Computed values

We ran r²SCAN+rVV10 on a Br atom (in BrSi; bonded to Si) of reacted SiBr4 (split into BrSi (on Rh) and 3 × Br (on Rh)) on Rh(111) (clean surface) (coverage 1.01 per nm²) (remark: other products may be lower) and found that its bond length Br-Si is 2.20 Å and its height above the adsorbate-free surface's top heavy atom is 3.9 Å.

When a Br atom (bonded to Si of the surface) of reacted SiBr4 (split into Br3Si (on Ni and Si) and Br (on Si)) on bare Pnma-NiSi(010) (shortest cell edge along b) (coverage 0.89 per nm²) is calculated with r²SCAN+rVV10 (remark: the thin slab distorts; the surface is metastable, as it has a lower form; other products may be lower), the bond length Br-Si (to the surface) is 2.27 Å and the height above the adsorbate-free surface's top heavy atom is 2.2 Å.

We ran r²SCAN+rVV10 on a Br atom (bonded to Si of the surface; accepting an H bond from N) of reacted HfBr4 (split into Br3Hf (on N) and Br (on Si)) on a-Si<sub>3</sub>N<sub>4</sub> surface at coverages of 4.3 nm⁻² for NH<sub>2</sub> and 4.3 nm⁻² for NH (coverage 0.86 per nm²) (remark: one small patch, and a learned potential made the glass; the surface is metastable, as it has a lower form; other products may be lower) and found that its bond length Br-Si (to the surface) is 2.26 Å, its hydrogen-bond length from H to its acceptor (accepted from N) is 2.71 Å and its height above the adsorbate-free surface's top heavy atom is 0.6 Å.

When a Br atom (bonded to Si and Co of the surface) of reacted HBr (split into Br (on Co and Si) and H (on Co)) on bare CoSi2(111), ending in a Si-Co-Si trilayer (coverage 0.91 per nm²) is calculated with r²SCAN+rVV10 (remark: other products may be lower), the bond length Br-Si (to the surface) is 2.35 Å, the bond length Br-Co (to the surface) is 2.52 Å and the height above the adsorbate-free surface's top heavy atom is 1.9 Å.

We ran r²SCAN+rVV10 on a Br atom (in Br3Si; bonded to Si; one of 3 alike) of reacted SiBr4 (split into Br3Si (on Si) and Br (on Si)) on clean Si(100)-p(2×2) with buckled dimers (coverage 0.85 per nm²) (remark: other products may be lower) and found that its bond length Br-Si is 2.21 Å and its height above the adsorbate-free surface's top heavy atom is 2.9 Å.

We ran r²SCAN+rVV10 on a Br atom (in Br2Si; bonded to Si) of reacted SiBr4 (split into Br2Si (on O and Ru) and 2 × Br (on Ru)) on Ru(0001), with a quarter layer of O in hcp hollows (2×2) (coverage 0.99 per nm²) (remark: other products may be lower) and found that its bond length Br-Si is 2.24 Å and its height above the adsorbate-free surface's top heavy atom is 2.9 Å.

We ran r²SCAN+rVV10 on a Br atom (in Br3Si; bonded to Si) of reacted SiBr4 (split into Br3Si (on Cu) and Br (on Cu)) on Cu(111) (clean surface) (coverage 1.14 per nm²) (remark: other products may be lower) and found that its bond length Br-Si is 2.25 Å and its height above the adsorbate-free surface's top heavy atom is 3.4 Å.

When a Br atom (in Br3Si; bonded to Si; one of 2 alike) of reacted SiBr4 (split into Br3Si (on Al and Ni) and Br (on Al and Ni)) on bare NiAl (110) substrate (coverage 1.08 per nm²) is calculated with r²SCAN+rVV10 (remark: other products may be lower), the bond length Br-Si is 2.25 Å and the height above the adsorbate-free surface's top heavy atom is 3.5 Å.

We ran r²SCAN+rVV10 on a Br atom (in Br3Si; bonded to Si, and to Al of the surface; one of 3 alike) of reacted SiBr4 (split into Br3Si (on Al and O) and Br (on Al)) on bare α-Al<sub>2</sub>O<sub>3</sub> (0001) substrate (coverage 0.73 per nm²) (remark: other products may be lower) and found that its bond length Br-Si is 2.48 Å, its bond length Br-Al (to the surface) is 2.44 Å and its height above the adsorbate-free surface's top heavy atom is 2.7 Å.